Computed values

r2SCAN+rVV10 predicts that the etch step (*C)2(*CH)CH + HF(g) → (*C)(*CH)CHF + *CH (HF breaking the C-C back bond) on diamond(100)-(2×1), with one H on each dimer atom (1.01 nm² cell) has a d(C–F) of the new bond in the product of 1.41 angstrom and a d(C–H) of the new bond in the product of 1.05 angstrom.